Crystal	Space group	Method	Remark	Result	lab value
PtLiF₆	#148	r2SCAN meta-GGA	-	calculated band gap Eg 0.00 eV	-
Cu3Au-type NiPt₃	-	GGA-PBE	not the ground state; doubtful	magnetic moment 0.25 Bohr magnetons per atom	-
cubic TlI	#221	GGA-PBEsol	-	crystal density 7.810 g/cc; avg. NN distance rNN 3.577 Å; lattice constant a 4.130 Å; ⟨d⟩ from the I site to its 8 NNs 3.577 Å	density 7.37 g/cm³ (high-temperature cubic, powder, 293 K, X-ray density, X-ray diffraction), a = 4.2 Å (cP2)
Ge₂Sn	#156	PW91	-	density of states within about 0.4 eV of the Fermi energy 0.147 states/eV per atom	-